Formula & Symmetry & Case & Theory & Remark & a_iso for calcium-43 [MHz] & Anisotropic ⁴³Ca hyperfine constant b (A∥ = a + 2b) [MHz] \\
\hline
wurtzite AlN & P63mc & Ca on Al's site next to Ca on Al's site, charge 0, spin 1, about C1 symmetry, nucleus: Ca with 5 N at 2.16 to 2.70 Å, part of the defect, 2.27 Å from the atom with the most spin & DD-PBE0 on HSE06 geometries & the isotropic part lacks core polarization & -5.55 & -4.34 \\